DFT results

Compound	Symmetry	Case	Theory	Remark	Result
Zn6S5Se	P3m1	In-on-Zn substitution (InZn) (site 5 of 6), site fraction 1/18	GGA-PBEsol	-	substitution energy 1.72 eV
ordered In0.8Ga0.2P0.6As0.4	R3m	(11-20) slab, 8.3 Å thick	PBE+D3	-	ionization energy 5.10 eV
ordered SnS1.5Se0.5	Pm	freestanding sheet, 4 layers thick	PBE+D3(BJ)	-	mean distance to the nearest neighbour 2.608 Å; height between the outermost atoms 20.81 Å; mean spacing of the layers 5.935 Å
NbS2Cl2	C2/m	freestanding sheet, 2 layers thick	HSE	doubtful: the step to a band edge, which was taken from another method's bands, may not hold here	calculated smallest direct gap 2.517 eV